First-principles data

Compound & Symmetry & Case & Theory & Calculated energy band gap [eV] & measured \\
\hline
tungsten oxide WO$_3$ & Pm$\bar{3}$m, #221 & -1% (001) biaxial strain & rSCAN & 0.93 & unstrained WO3 (P21/c): band gap 2.7 eV \\